Simulation summary

Compound	Symmetry	Method	Unit-cell parameter a [Å]	Lattice constant c [Å]	measured
1T-hafnium ditelluride	P-3m1	PBE+D3	3.891	6.576	a = 3.949, c = 6.651 Å (octahedral coordination)